DFT results

According to r²SCAN+rVV10, with independent particles, Hg2Ta3Se6 (P3m1) has a 193 nm k value of the film of 2.02, a film n at 193 nm of 1.83 and a film thickness required to reach an optical density of 3 at 193 nm of 53 nm.
At the r2SCAN meta-GGA level, Co3Ni12Ga (Im-3m) shows a mean atomic volume of 10.7 A^3/atom.
According to harmonic phonons in HSE06 (as a correction to r²SCAN's, with PBEsol+U's Born charges), V2P2O7 (C2/c) (element: V) has a lowest zone-center optical phonon frequency (HSE06, imaginary shown as negative) of 32 cm^-1, a highest Γ-point phonon frequency without LO-TO splitting (HSE06) of 1181 cm^-1, a HSE06 frequency of the lowest cell-doubling zone-boundary mode (imaginary modes shown as negative) of 73 cm^-1, a HSE06 most negative phonon frequency (0 if no imaginary modes) of 0 cm^-1, an upper limit of the phonon spectrum calculated with HSE06 of 1247 cm^-1 and an average vibrational frequency calculated with the HSE06 hybrid functional of 501 cm^-1.
When AgInTe2 (I-42d) is measured, the density is 6.12 g/cm³ (chalcopyrite, X-ray) and the cohesive energy is 2.68 eV per atom (heat of atomization). At the r²SCAN+rVV10 level, chalcopyrite AgInTe2 shows a volumetric mass density of 5.93 g/cm³, an energy above the convex hull of competing phases of -20 meV atom⁻¹ and a cohesive energy of 3.03 eV/atom.
At the r2SCAN meta-GGA level, GdB3O6 (Cc) shows a calculated VBM–CBM gap of 4.94 eV.
At the r2SCAN meta-GGA level, Ba3AlN3 (C2/m) shows a net magnetic moment μ of 0.00 Bohr magnetons per atom.
According to r2SCAN meta-GGA, C20H56Br (Pm) (wavelength: 633, thickness: 10) has an a* value of 2, a colour coordinate b* of 50, a metric chroma (C*) of 50, a fraction of incident solar radiation absorbed by a flat surface of 75 %, a light transmittance τ_v of a layer of thickness 10 nm under daylight illumination of 99 % and a photon-energy span of the hyperbolic band of 2.00 eV.
At the r2SCAN meta-GGA level, Sc3Pt4Zn (P4/mmm) shows a volumetric mass density of 12.14 g/cm³, an energy above the convex hull of competing phases of 27 meV atom⁻¹, a cohesive energy of 5.69 eV/atom and a D(E_F) of 0.40 per eV per atom.
At the Boltzmann equation in PET-OMat, on a structure that the potential relaxed and DFT didn't level, Nd2NiSiO6 (R-3) (temperature: 300) shows a MLIP-BTE fraction of phonon thermal conductivity arising from intermode tunneling at 300 K of 19.58 %, a fraction of the scattering of heat-carrying phonons arising from four-phonon (4ph) processes at 300 K in a Boltzmann transport calculation with a machine learning interatomic potential (MLIP) of 17.9 %, a mean free path above which phonons carry half of the heat at 300 K (Boltzmann transport, machine-learned potential) of 2.8 nm, a phonon thermal conductivity along a at 300 K from the BTE with MLIP force constants of 2.17 W/(m·K), a bb component of the lattice thermal conductivity tensor at 300 K (BTE with MLIP force constants) of 2.17 W/(m·K) and a MLIP-based BTE lattice thermal conductivity along c at 300 K of 2.38 W/(m·K).
At the r2SCAN meta-GGA level, the (110) surface of OsIr2Al2Ge5 (I4/mmm) shows a vacuum work function of 4.64 eV.
According to DFT (PBEsol), NiGa2 (Fm-3m) has an E_f of -0.34 eV/atom.
When ZrCu (amorphous, metallic glass) is measured, the density is 7.33 g/cm³. At the r2SCAN meta-GGA level, ZrCu (P4/nmm) shows a volumetric mass density of 7.42 g/cm³, an energy above the convex hull of competing phases of 40 meV atom⁻¹, a cohesive energy of 4.92 eV/atom and a D(E_F) of 0.59 per eV per atom.
According to r²SCAN+U, MgVO2 (Fd-3m) has a net magnetic moment μ of 0.00 Bohr magnetons per atom.
At the r2SCAN meta-GGA level, Ba2YBiO6 (R-3) shows a net magnetic moment μ of 0.00 Bohr magnetons per atom.
According to harmonic phonons (r²SCAN+U, with PBEsol+U's Born charges), Li2VO2F (P-3m1) has a minimum Γ-point optical phonon frequency using r2SCAN with a Hubbard U correction (imaginary modes negative) of 143 cm^-1, a r2SCAN+U wavenumber of the highest optical mode at Γ excluding the non-analytical term of 652 cm^-1, a lowest phonon frequency at cell-doubling wave vectors (r2SCAN+U, negative if imaginary) of 68 cm^-1, a frequency of the most unstable phonon mode from r²SCAN+U (negative, or 0 if all modes are stable) of 0 cm^-1, a highest lattice vibrational frequency from r2SCAN with a Hubbard U correction of 693 cm^-1 and a mean phonon wavenumber at the r²SCAN+U level of 356 cm^-1.
According to derived from displacements and Berry phases for the dielectric response (r²SCAN+U), CrTaO4 (P2/c) has a lowest IR-active phonon frequency of 192 cm^-1.
According to r2SCAN meta-GGA, ZrNbN (P4/mmm) has a modulus of rigidity of 83 GPa and a Young's modulus of 221 GPa.
At the r2SCAN meta-GGA level, NiPtO3 (P21/c) shows a mean atomic volume of 10.1 A^3/atom.
According to r2SCAN meta-GGA, the (001) surface of NaBaAgSiTe4 (I-4) has a surface formation energy of 0.34 J m⁻².
At the r2SCAN meta-GGA level, Pr2Co2Al (C2/c) shows an E_f of -0.12 eV/atom.
At the HSE06 hybrid DFT level, alpha-GaGeTe (carriers: both) shows an effective mass m* of electrons along the axis of smallest mass from the HSE06 hybrid functional of 0.21 m₀, a HSE06 electron effective mass along the heaviest direction of 0.24 m₀, an assured m*_DOS,e (HSE06) of 0.13 m₀, an electron Fermi-surface complexity factor calculated with the HSE06 hybrid functional of 6.6, an assured electron Fermi-surface complexity factor N_v*K* at the HSE06 level of 1.2 and a minimum same-k energy spacing from the lowest conduction band to the next near the conduction band minimum in HSE06 of 0.56 eV.
According to r2SCAN meta-GGA, the Fe3Co3Rh2(001) surface (P4/mmm) has a surface formation energy of 2.22 J m⁻².
At the r²SCAN+U level, BaCu3O4 (Cmmm) shows a r2SCAN+U BTE phonon MFP at 50% thermal conductivity accumulation at 300 K of 9.0 nm and a Γ_4ph/Γ_total of heat-carrying phonons at 300 K (r2SCAN+U, BTE) of 8.3 %.
At the B3LYP level, Bi2BeO4 (Fddd) shows a mean atomic volume of 14.1 A^3/atom.
According to r²SCAN+U, CsCuO (Cmcm) (temperature: 300) has a maximum directional κ_L at 300 K from the r2SCAN+U phonon Boltzmann transport equation of 2.21 W/(m·K), a r2SCAN+U BTE mean phonon thermal conductivity at 300 K neglecting phonon-isotope scattering of 1.39 W/(m·K), a Γ_4ph/Γ_total of heat-carrying phonons at 300 K (r2SCAN+U, BTE) of 18.4 %, a r2SCAN+U BTE phonon MFP at 50% thermal conductivity accumulation at 300 K of 6.5 nm, a κ_L along a at 300 K (BTE, r2SCAN+U) of 1.14 W/(m·K) and a κ_lat,b (300 K, BTE, r²SCAN+U) of 0.79 W/(m·K).
According to HSE06 hybrid DFT, CaCuPt2O6 (Cmmm) (temperature: 300) (remark: without scattering by spins) has a maximum directional lattice thermal conductivity κ_lat at T = 300 K (BTE with HSE06 force constants) of 70.69 W/(m·K), a κ_L,avg (300 K, isotopically pure, BTE, HSE06) of 46.93 W/(m·K), an a-axis lattice thermal conductivity at 300 K (BTE, HSE06) of 38.05 W/(m·K), a lattice thermal conductivity along the b axis at 300 K from the Boltzmann transport equation with HSE06 of 29.14 W/(m·K) and a lattice thermal conductivity along the c axis at 300 K (BTE, HSE06) of 70.69 W/(m·K).
According to rev-vdW-DF2, Ta6Te5 (Cmcm) has an E_f of -0.23 eV/atom.
At the DFT (PBEsol) level, AcMg2Si2 (P4/mmm) shows a volumetric mass density of 4.94 g/cm³, an energy above the convex hull of competing phases of -19 meV atom⁻¹ and a D(E_F) of 0.31 per eV per atom.
At the Boltzmann equation in r²SCAN level, HgCd3Sb3As2P3 (P21) (temperature: 300) shows a mean fractional phonon linewidth at T = 300 K from r²SCAN Boltzmann transport calculations of 2.13 % and a relative coherence contribution to the lattice thermal conductivity at 300 K (BTE, r2SCAN) of 8.74 %.
At the Boltzmann equation in r²SCAN level, LaMnBiO (P4/nmm) (temperature: 300) shows a r2SCAN average phonon linewidth-to-frequency ratio at 300 K of 1.8 % and a relative coherence contribution to the lattice thermal conductivity at 300 K (BTE, r2SCAN) of 2.00 %.
According to DFT (PBEsol), FeCo3 (Fm-3m) has a phonon-limited resistivity along the most conductive direction at 300 K of 3.66 μΩ cm, an average phonon-limited current spin polarization of 91 %, a magnitude of the average transport spin polarization (electron–phonon scattering only) of 91 % and a phonon-limited current spin polarization P, maximized over direction of 91 %.
According to r2SCAN meta-GGA, TiTaC2 (I41/amd) has an electrical resistivity due to phonon scattering at 300 K in the direction of highest conductivity, calculated with r²SCAN of 15.27 μΩ cm, a ratio of the largest to the smallest principal resistivity calculated with r2SCAN of 1.29, a ρ_ph(77 K) from Ziman's formula with r2SCAN of 1.49 μΩ cm, a temperature coefficient of the phonon-limited resistivity at 300 K in r2SCAN of 0.459 % per K, a Drude relaxation time at 300 K (r2SCAN) of 7.8 fs and a plasma energy ħω_p (r2SCAN) of 6.16 eV.